Simulation summary

formula  symmetry  case  method  remark  result
cubic aluminum arsenide  -  Au incorporated on the Al sublattice (Au_Al)  DD-RSH-CAM  -  most positive thermodynamically stable charge state 1 e; lowest stable defect charge state -2 e
monoclinic hafnia  P21/c, #14  B incorporated on the O sublattice (B_O), Wyckoff 4e, neighbour shell 3 × Hf + 1 × O, d_avg = 2.19 Å  HSE06 hybrid DFT  a further charge may be stable  most positive thermodynamically stable charge state 5 e; lowest stable defect charge state -3 e
hexagonal molybdenum ditelluride  -  Ge incorporated on the Te sublattice (Ge_Te)  r2SCAN+rVV10 with HSE06 band edges  -  most positive thermodynamically stable charge state 0.00 e
diamond cubic silicon  -  Ir on a lattice site (Ir_Si)  DD-RSH-CAM  -  most positive thermodynamically stable charge state 1 e; lowest stable defect charge state -1 e
ScAl7N8  Cm, #8  As incorporated on the Sc sublattice (As_Sc), ordered phase of the alloy  HSE06 hybrid DFT  a further charge may be stable  most positive thermodynamically stable charge state 2 e; lowest stable defect charge state -2 e
α-aluminum oxide  -  Er incorporated on the Al sublattice (Er_Al)  r2SCAN with HSE06 band edges  -  most positive thermodynamically stable charge state 1 e; lowest stable defect charge state 0.00 e
alpha-silicon nitride  -  Al incorporated on the Si sublattice (Al_Si), Wyckoff position 6c, coordinated by 4 N at an average distance of 1.73 Å  r2SCAN with HSE06 band edges  a further charge may be stable; this method missed its lab check  most positive thermodynamically stable charge state 0.00 e; lowest stable defect charge state -1 e
In3AlAs4  P-43m, #215  W incorporated on the In sublattice (W_In), ordered phase of the alloy  r2SCAN+rVV10 with HSE06 band edges  a further charge may be stable; a charge may not be stable  most positive thermodynamically stable charge state 2 e